First-principles data

When Cu3Au-type Cu3Pd is calculated with r2SCAN meta-GGA (remark: doubtful), the mean Fermi velocity is 6.778 10⁵ m/s.
We ran optB88-vdW on hcp Re (P63/mmc) (external pressure of 5 GPa) (remark: doubtful) and found that its mean Fermi velocity is 5.149 10⁵ m/s.